When a free-standing rock-salt (Fm-3m) MgO(100) slab with 8 cation layers (2×2 lateral supercell (A = 35 Å²), top and bottom surfaces each carrying 1 H2O) is calculated with r2SCAN+rVV10 (remark: this method missed its lab check), the surface energy (mean of both faces, relative to the crystal and free H2O at 0 K) is 1.0 J/m2 and the energy change from the bare film (per H2O taken up, negative if favorable) is -0.668 eV.

When the gas-phase dissociative ionization e⁻ + SiCl2(NCO) → SiCl2⁺ + NCO + 2 e⁻ is calculated with PBE0-D3(BJ)//ωB97X-D3(BJ) (remark: not checked against measurements), the thermochemical threshold energy at 0 K is 12.76 eV.

We ran PBEsol + Landauer transport on W substituted for Si at the (011) twin boundary in TiSi2 (C54 structure) (3.53 solute atoms nm⁻², cell setting with a shortest and c longest) (remark: the same calculation in r2SCAN missed its lab check on pure metals' clean boundaries; may not be converged) and found that its specific resistance added to the clean boundary's is 0.868 fΩ m², its specific resistance is 1.65 fΩ m², its mean electron reflection probability is 50.2 % and its Landauer conductance per area is 0.3041 ×10¹⁵ S/m².

When an In atom (bonded to 6 O at 2.10 to 2.42 Å) in amorphous multicomponent oxide with In, Ga and Zn cations in a mole ratio of 1:2:1 (undefected host, quenched structure no. 3) is calculated with r2SCAN meta-GGA (remark: such values missed their lab check, which had only other elements; a learned potential made the glass; the sign means little, as η is near 1), the quadrupole coupling C_Q of ¹¹⁵In is 96 MHz and the field-gradient asymmetry η is 0.96.

We ran r2SCAN + one-dimensional multiphonon theory with HSE06 coupling on Cu on Si's site in 4H-SiC (space group P63mc) (on the hexagonal site of Si, net spin 2 μB at charge -1 and 1 μB at charge -2) (remark: from an extrapolated curve; other routes probably dominate; such values missed their lab check badly, and real capture can be far faster) and found that its direct multiphonon capture cross-section at 300 K (electron capture at charge -1) is 9e-21 cm² and its direct multiphonon capture cross-section at 300 K (hole capture at charge -2) is 8.4e-22 cm².

We ran rev-vdW-DF2 on an ordered monolayer of the alkyne C20H38 (Ge-H* + R-C≡CH → Ge-CH=CHR*, R = octadecyl) on Ge(100)-(2×1), with one H on each dimer atom (3.13 molecules per nm², 1 per cell) (remark: this kind of calculation missed its lab check) and found that its monolayer thickness (from the uncoated surface's top atom to the molecules', not counting H) is 14.4 Å.

We ran transition-state theory on rev-vdW-DF2//r2SCAN+rVV10 on the reaction Hf(NEtMe)4 → C12H31HfN4* + H* (by C-H scission, on the surface's metal atoms; Hf(NEtMe)4 = tetrakis(ethylmethylamido)hafnium) on W(110) + (2×1)-O(3-fold hollow) at θ = 1/2 (1.13 nm² slab cell, gas phase at 10 Pa) (remark: this method missed its lab check on sticking probabilities; crowded by its periodic images; with estimated vibrations) and found that its Arrhenius activation energy of the reaction from the adsorbed state (250 °C) is 0.33 eV, its log10 of the rate constant of the reaction from the adsorbed state in s⁻¹ (250 °C) is 9.7, its log10 of the reverse rate constant in s⁻¹ (250 °C) is 5.2 and its log10 of the reaction probability per collision (250 °C) is 0.0.

We ran DD-PBE0 on N on O's site in amorphous In-Zn oxide (In:Zn = 1:2) (at an O site originally bonded to Zn at 1.88 Å, Zn at 1.92 Å, Zn at 1.94 Å, Zn at 2.12 Å, Fermi level at the conduction band minimum, against ½N2 and ½O2) (remark: a learned potential made the glass; not checked against measurements, and a related check on crystals missed; one site in one model) and found that its formation energy (charge +1) is 5.49 eV and its formation energy (charge -1) is 4.08 eV.

We ran r2SCAN meta-GGA on Cl at the Σ11 (113)[1-10] symmetric tilt grain boundary in fcc Ir (one solute atom per 0.86 nm²) (remark: not checked against measurements) and found that its free-surface segregation energy from a substitutional site in bulk Ir (negative if bound) (solute at its most stable site on either fracture surface) is -6.97 eV.

We ran PBE0-D3(BJ)/SMD//B3LYP-D4 on Si cluster model SiH(SiH3)2-H undergoing Si-H oxidation by Br2 in water (3 additional explicit water molecules, 1 M etchant, single-step oxidation) (remark: this method missed its lab check; the change with temperature is unreliable; rough, as its top isn't a saddle) and found that its log10 of the Eyring rate per bond in s⁻¹ (80 °C, 1 mol/L of etchant) is 6.1.

We ran transition-state theory on RPBE//r2SCAN+rVV10 on the reaction H2(g) → H* + H* (dissociative adsorption) at the two atoms of one dimer (bare As and bare As) on clean GaAs(001)-c(4×4)β surface (mid-block dimer, 1.28 nm² periodic cell) (remark: r2SCAN+rVV10 missed its lab check on barriers) and found that its log10 of the rate of crossing the barrier in s⁻¹ (from the gas at 1 Torr, per free site, 400 °C) is -12.6, its log10 of the rate of crossing the barrier in s⁻¹ (from the gas at 1 Torr, per free site, 550 °C) is -9.5 and its log10 of the rate of crossing the barrier in s⁻¹ (from the gas at 1 Torr, per free site, 700 °C) is -7.4.

We ran RPBE//r2SCAN+rVV10 on the reaction Al* + 3 F* + 2 CO(g) → Al vacancy + AlF3(CO)2(g) at a top Al atom (originally bonded to 5 F) on 5-fold site of α-AlF3(01-12) (1.92 nm² slab cell) (remark: not checked against measurements) and found that its overall reaction energy per atom removed is 2.53 eV.

When the gas-phase dissociative electron attachment e⁻ + SnMeCl2 → SnCl2 + CH3⁻ is calculated with r2SCAN-D4//ωB97X-D3(BJ) (remark: not checked against measurements), the thermochemical threshold energy at 0 K is 1.04 eV.

When gaseous MoCl5(SH) (name: pentachloro(sulfanyl)molybdenum) is calculated with ωB97M-V//ωB97X-D3(BJ), the change in the cation's energy on relaxing from the neutral's geometry (the cation is rearranged) is -2.68 eV and the change in the anion's energy on relaxing from the neutral's geometry is -0.37 eV.

We ran r2SCAN+rVV10//rev-vdW-DF2 on the reaction SiCl3OCH3* → SiCl2OCH3* + Cl* on Si-terminated NbSi2(10-12) (remark: not checked against measurements) and found that its reaction energy (each species adsorbed separately) is -1.47 eV.

We ran harmonic transition-state theory on rev-vdW-DF2 on the CCCCHO + O → CCCCO + OH reaction with all species adsorbed on Ru(10-11) (remark: this method missed its lab check on barriers) and found that its log10 of the forward rate constant in s⁻¹ (200 °C, per site at unit coverages) is -6.0, its log10 of the forward rate constant in s⁻¹ (300 °C, per site at unit coverages) is -2.5, its log10 of the forward rate constant in s⁻¹ (400 °C, per site at unit coverages) is 0.0 and its log10 of the backward rate constant in s⁻¹ (300 °C, per site at unit coverages) is 2.6.

We ran ωB97X-D3(BJ) on the gas-phase silylation MoOCl4 + SiH2Cl2 → MoO(SiHCl2)Cl3 + HCl and found that its Mo-Si distance (new bond in the first product) is 2.55 Å, its Mo-Si Mayer bond order (new bond in the first product) is 0.83, its Hirshfeld charge on the Mo in the first product is 0.69 e, its H-Cl distance (new bond in the second product) is 1.28 Å and its H-Cl Mayer bond order (new bond in the second product) is 0.99.

When the reaction [C4H9S]* + Hf(MeCp)2Me(OMe) → Me* + [C4H9S]Hf(MeCp)2(OMe)* (Hf(MeCp)2Me(OMe) = methoxo(methyl)bis(methylcyclopentadienyl)hafnium) at a full inhibitor layer of butanethiol (bound by BuSH → C4H9S* + ½ H2; 6.1 per nm²) on bare Cu(111) (1.48 nm² cell) is calculated with r2SCAN+rVV10 (remark: not checked against measurements; a higher saddle may lie on the way; an inhibitor lifts off the surface, over an unknown barrier; includes a rearrangement of the surface; the top may be a constrained point on the way into the layer), the transition-state energy (relative to the separated reactants) is 2.04 eV.

We ran r2SCAN meta-GGA on a Ga atom (bonded to 4 O; 3.01 Å from the defect) at interstitial H (charge +1; as a hydroxyl; nearest metals Ga at 2.4 Å, Zn at 2.5 Å, Ga at 2.7 Å, Ga at 2.8 Å and Zn at 2.8 Å) in amorphous ternary oxide containing gallium and zinc in a mole ratio of 2 to 1 (remark: not checked against measurements; a learned potential made the glass; without the cell's charged background, about 0.2 eV higher per unit of positive charge; with the core hole its sign may differ) and found that its initial-state Ga 1s binding-energy shift (relative to its element's mean in the defect-free film) is 0.14 eV and its initial-state Ga 1s binding-energy shift (relative to the same atom without the defect) is 0.08 eV.

When the reaction HCl* → Cl* + H* on Rh(211) is calculated with r2SCAN+rVV10//rev-vdW-DF2 (remark: the same calculation in rev-vdW-DF2 missed its lab check; no saddle, as the path falls straight to the products; the slab's lower magnetic state isn't used; a reactant or product has no intact minimum), the energy of the proposed path's top relative to the gas-phase reactant is -0.58 eV.

We ran RPBE on NbIr (space group Pmma, #51) (remark: not checked against measurements; the lattice has imaginary phonons at 295 K in one or more functionals) and found that its product ρλ of resistivity and mean free path (constant mean free path, along a) is 11.0 ×10⁻¹⁶ Ω m², its product ρλ of resistivity and mean free path (constant mean free path, along b) is 6.72 ×10⁻¹⁶ Ω m², its product ρλ of resistivity and mean free path (constant mean free path, along c) is 8.60 ×10⁻¹⁶ Ω m² and its product ρλ of resistivity and mean free path (constant mean free path, averaged over directions) is 8.43 ×10⁻¹⁶ Ω m².

We ran r2SCAN meta-GGA on interstitial Cu (Cu_i) diffusion in TiB2 (titanium diboride) (space group P6/mmm, #191) and found that its Bader charge of Cu (at the transition state) is -0.32 e, its magnetic moment of Cu (at the transition state) is 0.0 μB, its relaxation volume (at the transition state) is 17.2 Å³, its shortest Cu-B distance (at the transition state) is 1.97 Å and its shortest Cu-Ti distance (at the transition state) is 2.01 Å.

We ran r2SCAN+rVV10 on the reaction BuPO3H2 → O2P(OH)Bu* + H* (by O-H scission; BuPO3H2 = butylphosphonic acid) on wurtzite CoO(0001) with 5.7 bridging OH per nm² (a model of cobalt's native oxide) (1.40 nm² cell) (remark: not checked against measurements) and found that its reaction energy (from the separated reactants to the adsorbed products, with the surface annealed) is -2.90 eV.

When the band of the wag of AsH2 bonded to Ge (one mode per cell) at the reacting site after the step AsH3(g) → AsH2* + H* (at the two atoms of one dimer (bare Ge and bare Ge)) on otherwise hydrogen-saturated 2×1 silicon (001) surface (2.4 nm² per periodic cell) is calculated with rev-vdW-DF2 (remark: the product may have lower forms), the harmonic wavenumber is 567 cm-1.